Calculated properties

Formula; Space group; Case; Method; Result
PbZrO3; Amm2, no. 38; under +3% shear between [100] and [010]; QSGW; calculated energy band gap 4.35 eV
YCoGa5; P4/mmm; -; HSE06; average volume per atom 16.9 A^3/atom